First-principles data

When a (001)-oriented phase V disodium sulfate surface (12.5 Å slab) is calculated with LDA (remark: doubtful: it includes the strain energy of another functional's geometry), the surface energy σ is 0.49 J m-2.

We ran PBE on a (100)-oriented AgCoAl surface (I4mm) (8.7 Å slab) (remark: doubtful: it includes the strain energy of another functional's geometry) and found that its surface energy σ is 1.63 J m-2.

We ran r2SCAN on a (11-20)-oriented Ti2InC surface (P63/mmc) (4.7 Å slab) (remark: doubtful: it includes the strain energy of another functional's geometry) and found that its surface energy σ is 2.30 J m-2.

When the (010) surface of SnGeO4 (Cmmm) (9.8 Å film) is calculated with PBEsol, the surface energy σ is 1.20 J m-2.

We ran PBE on a (100)-oriented Ru3Co4 surface (C2/m) (12.4 Å slab) (remark: doubtful: it includes the strain energy of another functional's geometry) and found that its surface energy σ is 2.68 J m-2.

When a (11-20)-oriented V2CSi surface (R-3m) (4.3 Å slab) is calculated with r2SCAN, the surface energy σ is 2.29 J m-2.

We ran PW91 on a (11-20)-oriented ordered InP0.5Sb0.5 surface (P3m1) (6.6 Å slab) (remark: doubtful: it includes the strain energy of another functional's geometry) and found that its surface energy σ is 0.36 J m-2.

We ran PBEsol on a (10-10)-oriented 6H-zinc monosulfide surface (7.7 Å slab) and found that its surface energy σ is 0.87 J m-2.

When a (110)-oriented Ni2Cu3 surface (I4/mmm) (7.0 Å slab) is calculated with MACE-MPA-0 (machine-learned potential), the surface energy σ is 1.77 J m-2.

When a (11-20)-oriented Li3N-type trisodium nitride surface (6.6 Å slab) is calculated with RPBE+D3 (remark: doubtful: it includes the strain energy of another functional's geometry), the surface energy σ is 0.55 J m-2.

We ran LDA on the (010) surface of HfZrNbN3 (Imm2) (4.5 Å film) (remark: doubtful: it includes the strain energy of another functional's geometry) and found that its surface energy σ is 1.90 J m-2.

We ran optB88-vdW on a (11-20)-oriented ZrNbC2 surface (R-3m) (9.6 Å slab) (remark: doubtful: it includes the strain energy of another functional's geometry) and found that its surface energy σ is 3.36 J m-2.

When a (110)-oriented Mg2Zn surface (C2/c) (8.6 Å slab) is calculated with WC (remark: doubtful: it includes the strain energy of another functional's geometry), the surface energy σ is 0.90 J m-2.

When a (010)-oriented monoclinic zirconium(IV) oxide surface (P21/c) (10.5 Å slab) is calculated with RPBE (remark: doubtful: it includes the strain energy of another functional's geometry), the surface energy σ is 2.08 J m-2. When ZrO2 (monoclinic, P21/c) is measured, the mean surface energy is 3.4 J/m² (surface enthalpy, anhydrous surface, averaged over facets, calorimetry on nanoparticles).

When a (10-11)-oriented hexagonal close-packed aluminium surface (10.9 Å slab) is calculated with LDA (remark: doubtful: it includes the strain energy of another functional's geometry), the surface energy σ is 1.03 J m-2. In experiments on Al (Fm-3m), the mean surface energy is 1.1 J/m² (300 K, approximate).

When a (110)-oriented TiSnSe4 surface (Imma) (10.4 Å slab) is calculated with r2SCAN (remark: doubtful: it includes the strain energy of another functional's geometry), the surface energy σ is 0.21 J m-2.